Simulation summary

Crystal & Symmetry & Case & Functional & Result \\
\hline
Cr₄GaB₄ & Immm, No. 71 & - & r²SCAN & E_f -0.35 eV/atom \\
LaBi₆SbS₁₂ & P2₁/m, No. 11 & - & optB88-vdW & E_f -0.65 eV/atom \\
2H-vanadium disulfide & - & - & r²SCAN & calculated band gap 0.27 eV \\
LiCuSi₂B₁₂(100) & P1̄, No. 2 & - & r²SCAN & VBM depth below vacuum 4.58 eV \\
Na₃NbO₄ (sodium orthoniobate) & P1, No. 1 & without spin polarization & r²SCAN & E_f -2.40 eV/atom \\
LaIn₅(BO₃)₆ & P3̄, No. 147 & - & r²SCAN & average volume per atom 11.0 A^3/atom \\
Si₂As₂H₇ & P1̄, No. 2 & - & r²SCAN & electronic dielectric permittivity ε_el (r2SCAN meta-GGA) 3.61 \\
CaYZrSb3 & Imm2 & - & r²SCAN & mean E_vac for a set of vacancies 2.40 eV \\